Calculated properties

crystal  symmetry  functional  bulk/shear modulus ratio  longitudinal elastic wave velocity (v<sub>l</sub>) [km/s]  S-wave velocity V<sub>S</sub> [km/s]  v<sub>m</sub> [km/s]  Debye temperature (Θ<sub>D</sub>) [K]  minimal lattice thermal conductivity (k<sub>min</sub>) [W/m·K]
HfSc<sub>2</sub>MgN<sub>4</sub>  P2/m, #10  r²SCAN  1.29  8.20  5.07  5.59  743  2.0